Calculated properties

We ran r2SCAN+rVV10 on rhombohedral Mn3S8Ta (R-3m) (remark: doubtful: the cell and its end members may not have kept one structure) and found that its E_mix (ref. MnS2 and TaS2, both R-3m) is 21.00 meV per atom.